At the r²SCAN+rVV10 level, GaN (wurtzite), Li content 2.08% and Zr content 4.17% of cation sites (σ = 0, single SQS configuration, Ga$_{45}$Zr$_2$LiN$_{48}$) shows a mean Born effective charge of Ga (perpendicular to c) of 2.65 e, a mean Born effective charge of Ga (along c) of 2.78 e, a mean Born effective charge of Zr (perpendicular to c) of 3.76 e, a mean Born effective charge of Zr (along c) of 4.24 e, a mean Born effective charge of Li (perpendicular to c) of 0.94 e and a mean Born effective charge of Li (along c) of 1.02 e.
At the r²SCAN+rVV10 level, wurtzite GaN with Ca on 16.7% of the cation sites and Hf on 16.7% of the cation sites ((0001) film at -2% biaxial strain, one quasi-random Ga32Ca8Hf8N48 cell) shows a mean Born effective charge of Ga (perpendicular to c) of 2.69 e, a mean Born effective charge of Ga (along c) of 2.80 e, a mean Born effective charge of Ca (perpendicular to c) of 2.23 e, a mean Born effective charge of Ca (along c) of 2.27 e, a mean Born effective charge of Hf (perpendicular to c) of 3.53 e and a mean Born effective charge of Hf (along c) of 3.74 e.
According to r²SCAN+rVV10, Hf$_{0.5}$Zr$_{0.5}$O$_2$:Ga,Sc (P21/c monoclinic), Ga on 6.25% and Sc on 6.25% of cation sites, compensating vacancies on 3.12% of O sites (σ = 0, single SQS configuration, Hf$_{14}$Zr$_{14}$Ga$_2$Sc$_2$O$_{62}$) has a mean Born effective charge of Ga of 3.53 e, a mean Born effective charge of Hf of 5.13 e, a mean Born effective charge of Zr of 5.19 e, a mean Born effective charge of Sc of 3.96 e and a mean Born effective charge of O of -2.57 e.
At the r²SCAN+rVV10 level, columnar-ordered Sc-substituted wurtzite GaN (Sc on 33.3% of cation sites, filled columns parallel to the c axis) (Ga$_{32}$Sc$_{16}$N$_{48}$ cell at its equilibrium lattice parameters) shows a mean Born effective charge of Ga (perpendicular to c) of 2.72 e, a mean Born effective charge of Ga (along c) of 2.76 e, a mean Born effective charge of Sc (perpendicular to c) of 3.05 e, a mean Born effective charge of Sc (along c) of 3.29 e, a mean Born effective charge of N (perpendicular to c) of -2.83 e and a mean Born effective charge of N (along c) of -2.94 e.
At the r²SCAN+rVV10 level, tetragonal (P42/nmc) Hf0.5Zr0.5O2 with Ga on 12.5% of the cation sites and compensating vacancies on 3.12% of the O sites (clamped to the polar phase's (111) plane at 0% biaxial strain, in its own lowest orientation, one quasi-random Hf14Zr14Ga4O62 cell) (remark: the tetragonal cell is distorted, and is tetragonal only on average) shows a mean Born effective charge of Ga of 3.31 e, a mean Born effective charge of Hf of 5.17 e, a mean Born effective charge of Zr of 5.28 e and a mean Born effective charge of O of -2.57 e.
According to r²SCAN+rVV10, wurtzite-type GaN with lanthanum substituted on 8.33% of the cation sites (film orientation (0001), -1% biaxial strain, Ga$_{44}$La$_4$N$_{48}$ simulation cell, one quasi-random structure) has a mean Born effective charge of Ga (perpendicular to c) of 2.65 e, a mean Born effective charge of Ga (along c) of 2.79 e, a mean Born effective charge of La (perpendicular to c) of 3.91 e, a mean Born effective charge of La (along c) of 4.05 e, a mean Born effective charge of N (perpendicular to c) of -2.76 e and a mean Born effective charge of N (along c) of -2.90 e.
At the r²SCAN+rVV10 level, GaN (wurtzite), Mg content 16.7% and Hf content 16.7% of cation sites (film orientation (0001), +2% biaxial strain, Ga$_{32}$Mg$_8$Hf$_8$N$_{48}$ simulation cell, one quasi-random structure) shows a mean Born effective charge of Ga (perpendicular to c) of 2.72 e, a mean Born effective charge of Ga (along c) of 2.82 e, a mean Born effective charge of Mg (perpendicular to c) of 1.88 e, a mean Born effective charge of Mg (along c) of 2.07 e, a mean Born effective charge of Hf (perpendicular to c) of 3.49 e and a mean Born effective charge of Hf (along c) of 4.19 e.
According to r²SCAN+rVV10, wurtzite-type GaN with boron substituted on 16.7% of the cation sites (film orientation (0001), +1% biaxial strain, Ga$_{40}$B$_8$N$_{48}$ simulation cell, one quasi-random structure) has a mean Born effective charge of Ga (perpendicular to c) of 2.62 e, a mean Born effective charge of Ga (along c) of 2.77 e, a mean Born effective charge of B (perpendicular to c) of 2.37 e, a mean Born effective charge of B (along c) of 2.39 e, a mean Born effective charge of N (perpendicular to c) of -2.58 e and a mean Born effective charge of N (along c) of -2.70 e.
According to r²SCAN+rVV10, wurtzite-type Ga$_{0.75}$Sc$_{0.25}$N with indium substituted on 16.7% of the cation sites (σ = 0, single SQS configuration, Ga$_{28}$Sc$_{12}$In$_8$N$_{48}$) has a mean Born effective charge of Ga (perpendicular to c) of 2.72 e, a mean Born effective charge of Ga (along c) of 2.81 e, a mean Born effective charge of In (perpendicular to c) of 2.78 e, a mean Born effective charge of In (along c) of 2.94 e, a mean Born effective charge of Sc (perpendicular to c) of 3.00 e and a mean Born effective charge of Sc (along c) of 3.29 e.
At the r²SCAN+rVV10 level, monoclinic (P21/c) ZrO2 with Ga on 6.25% of the cation sites, Sc on 6.25% of the cation sites and compensating vacancies on 3.12% of the O sites (stress-free, one quasi-random Zr28Ga2Sc2O62 cell) shows a mean Born effective charge of Ga of 3.41 e, a mean Born effective charge of Zr of 5.23 e, a mean Born effective charge of Sc of 3.99 e and a mean Born effective charge of O of -2.60 e.
At the r²SCAN+rVV10 level, tetragonal (P42/nmc) ZrO2 with Ga on 12.5% of the cation sites and Ta on 12.5% of the cation sites (stress-free, one quasi-random Zr24Ga4Ta4O64 cell) (remark: the tetragonal cell is distorted, and is tetragonal only on average) shows a mean Born effective charge of Ga of 3.48 e, a mean Born effective charge of Zr of 5.38 e, a mean Born effective charge of Ta of 6.31 e and a mean Born effective charge of O of -2.63 e.
At the r²SCAN+rVV10 level, gallium-doped tetragonal Hf$_{0.75}$Zr$_{0.25}$O$_2$ (space group P42/nmc) with Ga on 6.25% of its cation sites and compensating vacancies on 1.56% of its O sites (σ = 0, single SQS configuration, Hf$_{23}$Zr$_7$Ga$_2$O$_{63}$) (remark: the tetragonal cell is distorted, and is tetragonal only on average; the cell is held, and may deform if free) shows a mean Born effective charge of Ga of 3.17 e, a mean Born effective charge of Hf of 5.23 e, a mean Born effective charge of Zr of 5.34 e and a mean Born effective charge of O of -2.60 e.